[HSE12] orthorhombic Cu2HgGeSe2Te2 [Fmm2], (110) face, t_film = 6.0 Å: theoretical direct band gap = 1.595 eV
[HSE06] rhombohedral KLi2AsBr6 [R-3], (11-20) face, t_film = 10.0 Å: theoretical direct band gap = 3.431 eV
[PBEsol] InGaB2As4 [P1], (010) surface, 3.7 Å film: theoretical direct band gap = 1.471 eV
[HISS] hexagonal Na2TaVSe4 [P-6m2] (remark: doubtful: the gap is so narrow that the bands may be crossed or inverted): theoretical direct band gap = 0.086 eV
[HSE06] orthorhombic ordered Ga0.4Al0.6As0.8Sb0.2 [Imm2]: theoretical direct band gap = 1.506 eV
[HSE06] rhombohedral SrGe2 [R-3m], (11-20) face, t_film = 8.2 Å (remark: doubtful: the gap is so narrow that the bands may be crossed or inverted): theoretical direct band gap = 0.265 eV
[HSE06] trigonal Sr3As2 [P-3m1], (0001) face, t_film = 13.5 Å: theoretical direct band gap = 1.808 eV
[GW (G₀W₀@r²SCAN)] monoclinic Ba2GeNAs [P2_1/m], (010) face, t_film = 4.2 Å: theoretical direct band gap = 2.212 eV
[SCAN+rVV10] Ga2Al2NP3 [P3m1]: theoretical direct band gap = 0.482 eV
[HLE16] orthorhombic KSnBr3 [Cmcm], (100) face, t_film = 4.3 Å: theoretical direct band gap = 3.242 eV
[HISS] trigonal PbRu2O6 [P-31m], (11-20) face, t_film = 10.5 Å: theoretical direct band gap = 0.781 eV
[rVV10] rhombohedral HfSnPtSe6 [R3], 2D slab, 1L: theoretical direct band gap = 1.081 eV
[LDA] rhombohedral MgSnGe2O6 [R3] (remark: doubtful: this method may have relaxed the cell to another structure than the given one): theoretical direct band gap = 2.372 eV
[HSEsol] trigonal PbB2O3F2 [P31m], 2D slab, 1L: theoretical direct band gap = 5.511 eV
[r²SCAN+rVV10] PbSe [P63/mmc] (remark: doubtful: the gap is so narrow that the bands may be crossed or inverted): theoretical direct band gap = 0.032 eV; vs experiment: PbSe (rocksalt, Fm-3m): smallest direct gap 0.29 eV (300 K)
[HISS] orthorhombic Rb2PdSSe [Cmc2_1]: theoretical direct band gap = 3.013 eV, direction-averaged hole mass m_h (harmonic mean) = 1.302 m0